Task: estimate the r2SCAN shifted to the HSE06 gap result for Fr2RbPdF6 (space group I4/mmm, #139).
Answer: n∞ 1.61, ε∞ 2.58, refractive index at 589 nm 1.63, birefringence Δn at long wavelengths 0.013, optical anisotropy Δn (589 nm) 0.006 and Abbe number (νd) 38

Q: What does r2SCAN give for Zr2Zn3Al (space group P63/mmc)?
A: The Zn–Zn nearest-neighbor distance is 2.52 Å, the first-neighbor distance r(Zn–Al) is 2.63 Å and the first-neighbor distance r(Zr–Zn) is 3.04 Å.

Task: estimate the r2SCAN result for Ba12Pd6Sb (space group Im-3, #204).
Answer: net spin magnetic moment including spin–orbit interaction 1.19 μB per formula unit

Q: What does r2SCAN give for CoNb4S8 (space group P63/mmc, #194)?
A: The logarithmic volume derivative of the magnetic moment is 0.78 and the inverse volume compressibility is 71.5 GPa.